Simulation summary

Fr₂AgBiCl₆ (No. 225) by r2SCAN+rVV10 -> highest nuclear quadrupole resonance frequency of chlorine 11.8 MHz
CsAg₃Ca₄Br₁₂ (No. 204) by r2SCAN+rVV10 -> highest nuclear quadrupole resonance frequency of calcium 0.058 MHz, EFG tensor eigenvalue Vzz for Br -10.6 ×10²¹ V/m², asymmetry parameter η of the Br EFG tensor 0.28, absolute value of eQV_zz/h at the bromine nucleus 79.0 MHz, highest nuclear quadrupole resonance frequency of bromine 40.0 MHz
Cs2AgGaCl6 (Fm-3m) by r2SCAN+rVV10 -> highest nuclear quadrupole resonance frequency of chlorine 16.0 MHz
quadruple perovskite PrCu₃Mn₄O₁₂ by r2SCAN+U -> highest nuclear quadrupole resonance frequency of oxygen 1.42 MHz
double perovskite NaBa₂IO₆ by DFT-r2SCAN -> highest nuclear quadrupole resonance frequency of oxygen 2.44 MHz
Fr₂NaEuI₆ (No. 225) by r2SCAN+rVV10 -> highest nuclear quadrupole resonance frequency of iodine 55.8 MHz
Cs2AgCmBr6 (Fm-3m) by r2SCAN+rVV10 -> highest nuclear quadrupole resonance frequency of bromine 44.9 MHz
Ag₃(SeO₄)F (No. 215) by DFT-r2SCAN -> highest nuclear quadrupole resonance frequency of oxygen 3.11 MHz, EFG tensor eigenvalue Vzz for F 0.00 ×10²¹ V/m²
CeFe4As12 (Im-3) by DFT-r2SCAN -> highest nuclear quadrupole resonance frequency of arsenic 57.3 MHz
KLi₂Cu₂As₂ (No. 166) by DFT-r2SCAN -> highest nuclear quadrupole resonance frequency of arsenic 35.1 MHz
Cu₂MgMnS₄ (No. 121) by DFT-r2SCAN -> highest nuclear quadrupole resonance frequency of sulfur 3.42 MHz
Fr₂AgInBr₆ (No. 225) by r2SCAN+rVV10 -> highest nuclear quadrupole resonance frequency of bromine 119 MHz